Within r2SCAN, half-Heusler HfNiSn (F-43m) is found to have a density of 10.57 g/cm³, an energy above competing phases of -197 meV/atom and a cohesive energy of 5.45 eV/atom. Measurements on HfNiSn (F-43m) find a density of 10.5 g/cm³ (AgAsMg type, powder, X-ray density).
Within r2SCAN, Sc16Cu32AgGa15 intermetallic (Im-3m) is found to have a density of 7.01 g/cm³, an energy above competing phases of 32 meV/atom, a cohesive energy of 4.05 eV/atom and a states at Fermi level of 0.36 per eV per atom.
Mg2ZrN2 (magnesium zirconium nitride) (P-3m1) was studied in r2SCAN+rVV10, where its density equals 4.10 g/cm³, its energy above competing phases equals 97 meV/atom, its cohesive energy equals 5.08 eV/atom and its states at Fermi level equals 0.24 per eV per atom.
Within r2SCAN+U, ReO3-type uranium trioxide is found to have a density of 6.68 g/cm³ and an energy above competing phases of 24 meV/atom. In experiments on it, the density is 6.67 g/cm³ (δ, X-ray).